Calculated properties

Task: estimate the r²SCAN+D4 result for the (111) surface of α′-InAg₃ [Pm-3m] (t_film = 7.3 Å) (remark: doubtful: it includes the strain energy of another functional's geometry).
Answer: specific surface energy 0.94 J/m²

Q: What does GGA-PBE give for the (111) surface of Zr3Al [Pm-3m] (5.1 Å film)?
A: The specific surface energy is 1.67 J/m².

Q: What does vdW-DF give for the (11-20) surface of B₂NP [R3m] (t_film = 5.8 Å) (remark: doubtful: it includes the strain energy of another functional's geometry)?
A: The specific surface energy is -0.10 J/m².

Q: What does r²SCAN give for the (100) surface of scandium nickel silicide ScNi₂Si₂ [I4/mmm] (t_film = 5.7 Å) (remark: doubtful: it includes the strain energy of another functional's geometry)?
A: The specific surface energy is 2.07 J/m².

Q: What does rSCAN give for the (100) surface of β-AlGaO₃ (t_film = 11.7 Å) (remark: doubtful: it includes the strain energy of another functional's geometry)?
A: The specific surface energy is 0.83 J/m².

Task: estimate the RPBE result for the (010) surface of GaIn₂AsSb₂ [Imm2] (t_film = 20.2 Å).
Answer: specific surface energy 0.33 J/m²

Task: estimate the DFT-LDA result for the (010) surface of intermetallic TiMo [Cmmm] (t_film = 11.5 Å).
Answer: specific surface energy 2.50 J/m²

Q: What does GGA-PBE give for the (110) surface of intermetallic LiPd₂Cu [Fm-3m] (t_film = 8.5 Å)?
A: The specific surface energy is 1.20 J/m².

Q: What does DFT-LDA give for the (11-20) surface of MgHgTe2 [R3m] (9.2 Å film) (remark: doubtful: it includes the strain energy of another functional's geometry)?
A: The specific surface energy is 0.32 J/m².

Q: What does AM05 give for the (100) surface of HfZrN [Cmmm] (7.5 Å film) (remark: doubtful: it includes the strain energy of another functional's geometry)?
A: The specific surface energy is 2.42 J/m².

Task: estimate the GGA-PBEsol result for the (10-10) surface of magnesium scandium platinum silicide MgScPtSi [P6₃mc] (t_film = 11.2 Å).
Answer: specific surface energy 1.50 J/m²

Q: What does SevenNet-l3i5 (machine-learned potential) give for the (10-10) surface of hcp Sr [P63/mmc] (3.6 Å film)?
A: The specific surface energy is 0.18 J/m².

Q: What does GGA-PBEsol give for the (010) surface of ordered Ge₀.₅Si₀.₅O₂ [P2₁/c] (t_film = 6.5 Å)?
A: The specific surface energy is 1.16 J/m².

Q: What does SevenNet-l3i5 (machine-learned potential) give for the (10-10) surface of NiAs-type RhBi [P63/mmc] (14.5 Å film)?
A: The specific surface energy is 0.69 J/m².

Task: estimate the PBE+U result for the (100) surface of magnesium cobalt oxide MgCoO₂ [Pmn2₁] (t_film = 9.8 Å) (remark: not the ground state; doubtful: it includes the strain energy of another functional's geometry).
Answer: specific surface energy 1.37 J/m²

Q: What does GGA-PBE give for the (11-20) surface of ordered Ga₀.₄Al₀.₆Sb [R3m] (t_film = 4.4 Å)?
A: The specific surface energy is 0.41 J/m².

Task: estimate the PET-MAD-S 1.6 (machine-learned potential) result for the (11-20) surface of ordered In₀.₅Al₀.₅N [P3m1] (t_film = 6.6 Å).
Answer: specific surface energy 1.57 J/m²

Task: estimate the GGA-PBEsol result for the (110) surface of intermetallic CoFe [Pm-3m] (t_film = 9.9 Å).
Answer: specific surface energy 2.61 J/m²

Task: estimate the GGA-PBEsol result for the (001) surface of WMo2 [Fmmm] (20.0 Å film).
Answer: specific surface energy 3.15 J/m²

Task: estimate the GGA-PBE result for the (001) surface of theta-Al2O3 [C2/m] (5.5 Å film) (remark: doubtful: it includes the strain energy of another functional's geometry).
Answer: specific surface energy 1.25 J/m²
When Al2O3 (phase not stated) is measured, the mean surface energy is 0.9 J/m².

Q: What does revPBE+D3(BJ) give for the (10-10) surface of wurtzite zinc(II) selenide [P6₃mc] (t_film = 10.5 Å) (remark: doubtful: it includes the strain energy of another functional's geometry)?
A: The specific surface energy is 0.58 J/m².
As measured, ZnSe (F-43m) has a surface energy of 0.6 J/m² ((110) face, fracture energy, fracture experiments).

Q: What does WC give for the (10-10) surface of hexagonal close-packed iridium (t_film = 9.5 Å) (remark: doubtful: it includes the strain energy of another functional's geometry)?
A: The specific surface energy is 2.57 J/m².

Q: What does GGA-PBE give for the (100) surface of titanium vanadium oxide TiVO₄ [I-4m2] (t_film = 3.8 Å)?
A: The specific surface energy is 0.38 J/m².

Task: estimate the GGA-PBE result for the (001) surface of rocksalt silver(I) bromide (t_film = 14.6 Å).
Answer: specific surface energy 0.11 J/m²

Task: estimate the r²SCAN+SOC result for the (001) surface of TiHf₂CN₂ [I4/mmm] (t_film = 13.7 Å) (remark: doubtful: it includes the strain energy of another functional's geometry).
Answer: specific surface energy 1.17 J/m²

Task: estimate the DFT-LDA result for the (10-10) surface of ordered Hf₀.₅Ti₀.₅N [P-3m1] (t_film = 5.3 Å) (remark: doubtful: it includes the strain energy of another functional's geometry).
Answer: specific surface energy 1.96 J/m²

Task: estimate the PET-OMat-S (machine-learned potential) result for the (010) surface of intermetallic NiCuAl [Imm2] (t_film = 6.6 Å).
Answer: specific surface energy 1.91 J/m²

Task: estimate the GGA-PBE result for the (11-20) surface of Al₂CuSiN₄ [P-6m2] (t_film = 7.9 Å) (remark: doubtful: it includes the strain energy of another functional's geometry).
Answer: specific surface energy 1.44 J/m²

Q: What does GGA-PBE give for the (10-10) surface of ordered Cd₀.₅Zn₀.₅S [P6₃mc] (t_film = 10.4 Å)?
A: The specific surface energy is 0.40 J/m².

Q: What does SevenNet-0 (machine-learned potential) give for the (11-20) surface of TaPbSe2 [P-6m2] (8.5 Å film)?
A: The specific surface energy is 0.53 J/m².

Task: estimate the GGA-PBE result for the (0001) surface of Fe2O3 [R-3c] (8.9 Å film).
Answer: specific surface energy 1.05 J/m²
Experiment gives Fe2O3 (R-3c) a mean surface energy of 1.357 J/m².

Task: estimate the GGA-PBEsol result for the (100) surface of intermetallic Ta₂Ga₃ [P4/m] (t_film = 22.1 Å).
Answer: specific surface energy 1.74 J/m²